{"compound": "FeSi-type rhenium monosilicide", "method": "r2SCAN", "Fermi-level density of states [per eV per atom]": 0.62}